Computed values

Ca + Nb system (two neutral atoms in free space), lowest state found, referenced to the free atoms by scalar-relativistic LDA (remark: not checked against measurements) → interatomic potential at 0.25 Å 8703.0 eV, interatomic potential at 0.3 Å 5750.2 eV, interatomic potential at 0.35 Å 3982.9 eV, interatomic potential at 0.4 Å 2747.5 eV, interatomic potential at 0.45 Å 1960.3 eV, interatomic potential at 0.5 Å 1444.5 eV
gaseous Mo(cod)(CO)2, name: dicarbonyl(1,5-cyclooctadiene)molybdenum by binary-encounter-Bethe (BEB) theory on Hartree-Fock orbitals with an ωB97M-V threshold (remark: not checked against measurements; Hartree-Fock's electronic state may differ from DFT's) → total electron ionization (EI) cross-section maximum 30.4 Å², electron kinetic energy at the ionisation cross-section peak (E_peak) 76 eV
alpha-quartz silica, vacancy–vacancy defect pair (V_O–V_O), charge +1, spin 1/2, about C1 symmetry, nucleus: Si with 2 O at 1.64 Å and 1 Si at 2.41 Å, with the most spin by PBEsol on HSE06 geometries (remark: this charge is never the stable one; the isotropic part lacks core polarization) → isotropic HFCC of ²⁹Si -675 MHz, anisotropic ²⁹Si hyperfine constant b (A∥ = a + 2b) -60.5 MHz
amorphous InGaZnO4 of low density (5.24 g/cm³), O atom (bonded to 1 In and 2 Ga; 3.19 Å from the defect) at interstitial H (charge -1; as H on metal; nearest metals Ga at 1.5 Å, Zn at 2.7 Å, Ga at 2.8 Å, Ga at 3.0 Å and In at 3.0 Å) by LAK on r2SCAN geometries (remark: such values missed their lab check; a learned potential made the glass; usually not the lowest form at this charge) → nuclear quadrupole coupling constant C_Q of ¹⁷O 3.53 MHz
decomposition of surface-bound CHNH2 to surface-bound CHNH and hydrogen adatom on Mo(111) by r2SCAN+rVV10//rev-vdW-DF2 (remark: not checked against measurements) → Δ_rE for separately adsorbed species -0.79 eV
bare Cu(111) surface, bis(ethylcyclopentadienyl)ruthenium adsorbed on a full inhibitor layer of HCOOH (bound by HCOOH → CHO2* + ½ H2; 6.7 per nm²), supercell area of 1.48 nm² by transition-state theory on rev-vdW-DF2//r2SCAN+rVV10 (remark: not checked against measurements; with estimated vibrations) → E_a(molecular desorption, 250 °C) in the Arrhenius rate law 0.73 eV, lg(k_des/s⁻¹), molecular desorption, T = 150 °C 9.5, lg(k_des/s⁻¹), molecular desorption, T = 250 °C 11.2, lg(k_des/s⁻¹), molecular desorption, T = 350 °C 12.3
peroxide O-O bond arising from self-trapping of holes (net charge +2) in amorphous In-Ga-Zn-O with [In]:[Ga]:[Zn] = 1:2:1, localized within a few Å of a VBM O site, initially with d(O–Ga) = 1.88 Å and d(O–Zn) = 1.95, 2.00, 2.08 Å by HISS (remark: a learned potential made the glass; not checked against measurements, and a related check on crystals missed; a single hole may be bound too weakly; one site in one model; includes a lasting rearrangement of the glass; a lower form of another sort isn't counted) → effective electron–electron correlation energy U -1.97 eV
HCOOH on a Si(100)-(2×1) slab whose dimer atoms each carry one H, coverage 0.85 per nm², reacted: CH3O2 (with H from the surface, on Si) by r2SCAN+rVV10 (remark: not checked against measurements; other products may be lower) → energy change on reactive adsorption of the gas-phase molecule (negative if exothermic) -1.14 eV
β-Si3N4(0001) with NH2 and NH coverages of 6.0 and 6.0 nm⁻², band of the N-H stretch of hydrogen-bonded NH bonded to two Si (one mode per cell) at the reacting site after the step N-H* + SiMe3Cl → N-SiMe3* + HCl, simulation cell of 1.5 nm² by rev-vdW-DF2 (remark: the product may have lower forms) → ⟨d⟩ of the stretching bonds 1.037 Å
gas-phase dissociative ionization e⁻ + SiMe(NCO) → SiMe + NCO⁺ + 2 e⁻ by PBE0-D3(BJ)//ωB97X-D3(BJ) (remark: not checked against measurements) → thermodynamic threshold energy at 0 K 16.48 eV
adlayer of ScCp on Al/Sc-terminated Al3Sc(111), A = 2.03 nm² by r2SCAN+rVV10//rev-vdW-DF2 (remark: not checked against measurements; the surface itself rearranges; at best metastable in rev-vdW-DF2) → adsorbate formation energy averaged over the layer, 4.9 nm⁻², with chemical potentials set by Sc(s), CH4(g) and H2(g) 4.64 eV
atomic F adsorbed on Si-terminated tetragonal MoSi2(112) precovered with 14.5 F per nm², 1.24 nm² cell by optB88-vdW//rev-vdW-DF2 (remark: the same calculation in rev-vdW-DF2 missed its lab check on clean surfaces; the surface itself rearranges; the layer has a lower arrangement that the search missed; may include a further rebuilding of the surface) → adsorption energy ΔE_ads (exothermic negative) -4.96 eV, change in adsorption energy relative to the clean surface (positive = weaker binding) 0.63 eV